Computed values

We ran r2SCAN meta-GGA on Pt6Sr2SiAs in R-3m and found that its formation energy is -0.81 eV/atom.

When Cu4PdY in P-6m2 is calculated with r2SCAN meta-GGA, the formation energy is -0.32 eV/atom.